{"formula": "reduced-density amorphous InGaZnO4 (ρ = 4.75 g cm⁻³)", "case": "O atom (neighbours Ga at 1.88 Å (which has 4 O), In at 2.07 Å (5 O), In at 2.12 Å (5 O); 2.76 Å from the defect) at an O vacancy with one H 4.1 Å away (charge +1; as H on metal; the missing O was bonded to 2 Ga and 1 Zn; the metals nearest to the vacant site are Zn at 2.0 Å, Ga at 2.5 Å, Ga at 3.3 Å, In at 3.6 Å and In at 3.7 Å)", "xc": "HSE06 ΔSCF on r2SCAN geometries", "remark": "not checked against measurements; a learned potential made the glass; includes a lasting rearrangement of the glass; without the cell's charged background, about 0.2 eV higher per unit of positive charge", "O 1s BE shift vs. mean O BE of the defect-free film [eV]": 0.10}
{"formula": "normal Si-N bond in the near-interface region of the Si3N4/Si(001) stack", "case": "0.5 Å into the Si from interface 1, total charge 0, reaction: among the atoms of Si-N + HF, a step that breaks F-H and forms Si-F and N-H", "xc": "r2SCAN+rVV10", "remark": "one path at one site in one model; not checked against measurements", "reaction energy, ΔE [eV]": -0.13}
{"formula": "the aqueous oxidation of the Si-Si bond of SiH(OH)-Si on an edge of a ten-atom cage cut from silicon and capped with H, as on a (100) face (a cluster model of silicon) by H2O2 with F⁻", "case": "3 further explicit waters, etchant at 1 mol/L, its parts already together, multistep oxidation", "xc": "B3LYP-D4/C-PCM", "remark": "this method missed its lab check", "free energy difference at 25 °C between the two points that fix the ωB97M-V barrier (upper minus lower) [kJ/mol]": 66.7}
{"formula": "polar Pca2₁ phase of Hf0.5Zr0.5O2 with 6.25 cat.% Sn", "case": "(111) layer biaxially strained by -2%, one Hf15Zr15Sn2O64 quasirandom cell, no configurational averaging", "xc": "LDA", "remark": "not checked against measurements", "unit-cell edge length a [angstrom]": 5.155, "unit-cell dimension along the b axis [angstrom]": 4.959, "unit-cell edge c [angstrom]": 4.982}
{"formula": "AlN(0001), with three F for every four top Al atoms", "case": "etch step *AlF + HCl(g) → *AlF-Cl + H (on 1 N), where Cl is shared with Al (HCl splitting its H-Cl bond), at a site with one Al that starts bonded to F at 1.67, N at 1.91, N at 1.93 and N at 1.93 Å, 1.00 nm² cell", "xc": "HSE06-D3(BJ)//r2SCAN+rVV10", "remark": "one edge is a state of the slab's back; the polar slab has an unscreened field", "calculated Eg of the thin slab before reaction, surface states included [eV]": 3.94, "vacuum-referenced highest occupied eigenvalue of the slab prior to the step [eV]": -9.04, "slab LUMO energy vs. vacuum before the reaction step [eV]": -5.10}
{"formula": "x = 1.75 composition of a-SiOₓ modeled by Si40O70", "case": "reaction Si-O + HBr → Si-Br + H-O of one molecule with one Si-O bond, in the activated complex for reaction at Si in 4-fold O coordination, cleaving a typical 1.62 Å bond to O that links 2 Si at an angle of 127°", "xc": "r2SCAN+rVV10", "remark": "the glass is a bond-switching model; the attacked bond doesn't fully break", "Bader charge on the attacked Si atom [e]": 3.15, "Bader charge q(O) of the leaving atom [e]": -1.54, "net Bader charge on the reacting molecule's Br [e]": -0.63, "partial charge (Bader) on the transferred H [e]": 0.64}
{"formula": "amorphous In-Ga-Zn-O (In:Ga:Zn = 10:1:1)", "case": "O atom (bonded to 4 In; 3.83 Å from the defect) at an O vacancy holding two H (charge +2; as one H on metal and a hydroxyl; the missing O was bonded to 2 In and 1 Ga; nearest metals Ga at 1.8 Å, In at 2.0 Å, In at 2.3 Å, In at 3.2 Å and In at 3.5 Å)", "xc": "LAK on r2SCAN geometries", "remark": "such values missed their lab check; a learned potential made the glass", "NQCC C_Q for ¹⁷O [MHz]": 2.86}
{"formula": "rock-salt TaC", "sg": "Fm-3m", "case": "Ru on Ta's site", "xc": "r2SCAN", "remark": "not checked against measurements", "triply degenerate eigenvalue of the elastic dipole tensor (> 0 for dilatation of the crystal) [eV]": -3.1}
{"formula": "Si dangling bond (backed by one Ge, one O and one Si) near the interface of HfO2/SiO2 on Si0.5Ge0.5(001) strained to Si", "case": "0.7 Å into the Si0.5Ge0.5 from interface 1, the upper (001) face of Si0.5Ge0.5 against SiO2, total charge 0, reaction: Si• + HCl → Si-Cl + H", "xc": "HSE06", "remark": "one path at one site in one model; the released atom ends up bonded, not free; not checked against measurements", "energy of the reaction-path starting point relative to the neutral dangling bond and HCl at infinite separation [eV]": 0.83}
{"formula": "reactant complex of the gas-phase reaction MoH2Cp2 + Si(OCH3)(OSiH3)3 → MoH(CH3O)Cp2 + SiH(OSiH3)3", "case": "singlet; second reactant: a molecular model of a methoxy group; surface modeled: silica", "xc": "r2SCAN-D4//ωB97X-D3(BJ)", "remark": "not checked against measurements", "H_rel (298 K, separated reactants as zero) [kJ/mol]": -27.0}
{"formula": "one Mn adatom on the W(110) surface biaxially compressed by 1.5%", "xc": "r2SCAN+rVV10", "remark": "this method missed its lab check on metal adatoms", "adsorption energy relative to the free atom (negative = bound) [eV]": -3.529}
{"formula": "Al/Mo co-doped tetragonal HfO2 (P42/nmc) with 6.25% Al and 3.12% Mo on the cation sites", "case": "zero stress, one Hf29Al2MoO64 special quasirandom structure (SQS)", "xc": "LDA", "remark": "not checked against measurements; the tetragonal cell is distorted, and is tetragonal only on average", "min(apc, bpc, cpc) [angstrom]": 4.990, "bpc (apc ≤ bpc ≤ cpc) [angstrom]": 4.998, "long-axis lattice parameter of the pseudocubic cell [angstrom]": 5.147}
{"formula": "clean Ru(0001)", "case": "Cl atom (bonded to 3 Ru of the surface; one of 2 alike) of reacted WCl6 (split into Cl4W (on Ru) and 2 × Cl (on Ru)), 0.99 nm⁻² coverage", "xc": "PBEsol ΔSCF on r2SCAN+rVV10 geometries", "remark": "not checked against measurements; other products may be lower", "Cl 2p3/2 BE shift (after adding the work function of the surface without adsorbates, reference: Cl attached to W in WCl6 vapor) [eV]": -1.56}
{"formula": "amorphous In-Ga-Zn-O (In:Ga:Zn = 1:2:1)", "case": "Ga atom (with a share of the trapped electrons; neighbours O at 1.84, 1.89 and 1.91 Å; nearest metal In at 2.85 Å; 1.7 Å from the defect) at an O vacancy (charge 0; the missing O was bonded to 1 In, 1 Ga and 1 Zn; nearest metals Ga at 1.7 Å, In at 1.8 Å, Zn at 1.9 Å, Ga at 3.7 Å and In at 4.0 Å)", "xc": "r2SCAN", "remark": "a learned potential made the glass", "change in s-orbital occupation in the atomic sphere relative to the same atom in the defect-free structure": 0.05}
{"formula": "Re4 cluster on Co(0001)", "case": "adsorption only, no surface reaction", "xc": "RPBE", "remark": "the same calculation in r2SCAN+rVV10 missed its lab check", "energy of the non-flat (heaped or upright) geometry referenced to the flat-lying geometry [eV]": 1.64}
{"formula": "amorphous In-Ga-Zn oxide (In:Ga:Zn = 1:3:6)", "case": "O atom (bonded to 2 Ga and 1 Zn; 1.97 Å from the defect) at an O vacancy (charge +2; the missing O was bonded to 1 Ga and 2 Zn; nearest metals Zn at 2.3 Å, Zn at 2.4 Å, Zn at 2.9 Å, Ga at 3.0 Å and Ga at 3.1 Å)", "xc": "r2SCAN", "remark": "not checked against measurements; a learned potential made the glass; includes a lasting rearrangement of the glass; without the cell's charged background, about 0.2 eV higher per unit of positive charge; with the core hole its sign may differ", "initial-state chemical shift of the O 1s binding energy from its mean in the defect-free film [eV]": -0.14, "O 1s binding energy shift in the initial-state approximation, relative to the same atom without the defect [eV]": 0.19}
{"formula": "zinc blende Zn0.67Mg0.33O with S on 2.08% of the anion sites", "case": "stress-free, one quasi-random Zn32Mg16O47S cell", "xc": "PBEsol", "remark": "not checked against measurements", "unit-cell edge length a [angstrom]": 4.569}
{"formula": "CF2 adsorbed on fluorinated rutile GeO2(110), with 5.6 terminal F and 5.6 bridging F per nm²", "case": "coverage 0.93 per nm², intact", "xc": "r2SCAN+rVV10", "remark": "not checked against measurements; depends on the slab's thickness; at best metastable, as a reacted form is lower in r2SCAN+rVV10", "electronic adsorption energy ΔE_ads, exothermic negative [eV]": -0.29}
{"formula": "ordered Mg0.25Zn0.75Se", "sg": "No. 215", "case": "tin dopant on a selenium site, chemically ordered alloy", "xc": "DD-RSH-CAM", "0–0 transition energy for electron capture starting from charge state +1 [eV]": 1.81, "reorganization energy for electron capture by the q = +1 defect [eV]": 0.51, "⟨ħω⟩ (e⁻ capture, initial q = +1) [meV]": 21, "lower limit of the Huang-Rhys parameter for electron capture at q = +1": 23.9, "classical barrier for nonradiative electron capture in the +1 charge state [eV]": 0.84, "Eem (radiative e⁻ capture, initial charge +1) [eV]": 1.30}
{"formula": "β-gallium oxide", "case": "vacancy–hydrogen defect pair (V_Ga–H_i), Ga sublattice position coordinated by 4 O atoms, mean separation 1.84 Å, total spin magnetization 1 μB (charge state +1), 2 μB (charge state 0), metastable state of the +1 defect", "xc": "r2SCAN", "remark": "may be a broken-symmetry spin state; one charge is never the lowest (negative U); the spin is unsure; the host also self-traps holes; such energies were too low in their lab check", "vertical photoionization energy for hole emission from charge state +1 [eV]": 1.05}
{"formula": "m-zirconia", "case": "carbon–hafnium defect pair (C_O–Hf_Zr), charge -1, spin 1/2, on the O site with 4 Zr at a mean 2.21 Å, about C1 symmetry, nucleus: Zr with 6 O at 2.05 to 2.31 Å and 1 C at 2.27 Å, 2.27 Å from the atom with the most spin", "xc": "PBEsol on HSE06 geometries", "remark": "this charge is never the stable one; the isotropic part lacks core polarization", "⁹¹Zr anisotropic hyperfine coupling constant b (A∥ = a + 2b) [MHz]": -17.9}
{"formula": "ZnEt2 adsorbed on bare amorphous HfO2", "case": "coverage 0.84 per nm², intact", "xc": "r2SCAN+rVV10", "remark": "one small patch, and a learned potential made the glass; at best metastable, as a reacted form is lower in r2SCAN+rVV10", "E_def,surf [eV]": 0.95, "adsorbate distortion energy [eV]": 1.46, "interaction energy of the deformed adsorbate and surface [eV]": -4.20, "nonlocal correlation contribution to the adsorption energy (dispersion) [eV]": -0.50}
{"formula": "vacant C site near the interface of SiO2 on 4H-SiC(1-100)", "case": "in 4H-SiC, d = 3.8 Å from interface 2, site CN = 4 (Si)", "xc": "HSE06", "remark": "one site in one model", "total spin magnetisation in charge state 0 [μ_B]": 0.00, "shortest distance between Si atoms on opposite sides of the vacancy, charge state 0 [angstrom]": 2.69}
{"formula": "polar orthorhombic ZrO2 (space group 29) with cation-site Be at 3.12% and compensating O vacancies on 1.56% of the O sublattice", "case": "uniform switching with polar-spacer interchange, (001) film, ε_biax = -2%, one quasirandom Zr31BeO63 cell", "xc": "HSE06 on r2SCAN+rVV10 geometries", "calculated band gap Eg (at the transition state) [eV]": 5.5}